Calculated properties

Compound; Symmetry; Case; Functional; Remark; Defect formation energy [eV]
LaCu4In; F-43m; neutral La-on-Cu antisite, 24-atom cell, from the pure elements; r2SCAN+SOC; -; 2.47
trigonal PdNiCuIn2; P3m1, trigonal; neutral In antisite on the Pd site (In_Pd), 30-atom cell, from the pure elements; MACE-MPA-0 (machine-learned potential); -; 0.65
orthorhombic Ca2AgN; Cmcm, orthorhombic; neutral interstitial B atom (B_i), 32-atom cell, from the pure elements; r2SCAN meta-GGA; doubtful; 0.42
orthorhombic Mg14GaSn; Amm2, orthorhombic; neutral interstitial H atom (H_i), 32-atom cell, from the pure elements; DFT-LDA; doubtful: it includes the strain energy of another functional's geometry; 0.52
monoclinic HfTa4VC4; P2/m, monoclinic; neutral C self-interstitial (C_i), 30-atom cell, from the pure elements; MACE-MPA-0 (machine-learned potential); -; -0.20
Sr2Mg5In3; P-4m2; neutral Mg vacancy (site 4 of 4), 30-atom cell, from the pure elements; HSE06 hybrid DFT; doubtful: it includes the strain energy of another functional's geometry; 0.55
monoclinic ScAg8Zn4; C2/m, monoclinic; neutral vacant Ag site (Va_Ag) (12-fold site), 26-atom cell, from the pure elements; WC; doubtful: it includes the strain energy of another functional's geometry; 1.29
tetragonal K2MgCl2I2; I4/mmm, tetragonal; neutral interstitial H atom (H_i), 35-atom cell, from the pure elements; DFT (PBEsol); -; 2.15